DFT results

## o-hafnium oxide (Pca21), (F_O–Mg_Hf) defect complex
HSE06 results
remark: the host may rearrange around Mg_Hf(0)
Eb for neutral pair from neutral constituents (> 0 is attractive): 5.10 eV

## α-alumina, (F_O–Hf_Al) defect complex
HSE06 results
Eb for (F_O-Hf_Al)⁺² from F_O⁺¹ + Hf_Al⁺¹ (> 0 is attractive): -0.57 eV
Eb for (F_O-Hf_Al)⁺¹ from F_O⁺¹ + Hf_Al⁰ (> 0 is attractive): 0.22 eV
Eb for (F_O-Hf_Al)⁰ from F_O⁺¹ + Hf_Al⁻¹ (> 0 is attractive): 1.32 eV
Eb for (F_O-Hf_Al)⁻¹ from F_O⁻¹ + Hf_Al⁰ (> 0 is attractive): 2.29 eV
Eb for (F_O-Hf_Al)⁻² from F_O⁻¹ + Hf_Al⁻¹ (> 0 is attractive): 2.51 eV

## monoclinic zirconia, (N_O–Nb_Zr) defect complex
HSE06 results
remark: N_O–Nb_Zr(+6) may not be converged
Eb for (N_O-Nb_Zr)⁺⁶ from N_O⁺⁵ + Nb_Zr⁺¹ (> 0 is attractive): -0.37 eV

## silicon-I, (P_Si–Sb_Si) defect complex
HSE06 results
Eb for Fermi level at the valence band maximum (> 0 is attractive): -0.58 eV
Eb for Fermi level in the middle of the gap (> 0 is attractive): -0.58 eV
Eb for Fermi level at the conduction band minimum (> 0 is attractive): 0.21 eV
Eb for neutral pair from neutral constituents (> 0 is attractive): 0.21 eV

## alpha-quartz silica (P3221), (F_O–Vac_Si) defect complex
r2SCAN results
Eb for (F_O-Vac_Si)⁺¹ from F_O⁺¹ + Vac_Si⁰ (> 0 is attractive): 3.04 eV
Eb for (F_O-Vac_Si)⁰ from F_O⁺¹ + Vac_Si⁻¹ (> 0 is attractive): 4.58 eV